CaPbLa2I4 (space group Imm2) was studied in DFT (r2SCAN), where its mean atomic volume equals 42.1 Å^3/atom.